Q: What does PBEsol on rescaled r2SCAN geometries give for interstitial P (P_i) in Mo (molybdenum) (space group Im-3m) (in equilibrium with PH3 and H2 at 1 bar each, compound phases excluded) (remark: not checked against measurements)?
A: The log10 of the solubility in P atoms per host atom (100 °C) is -48.8, the log10 of the solubility in P atoms per host atom (400 °C) is -26.7 and the log10 of the solubility in P atoms per host atom (800 °C) is -16.3.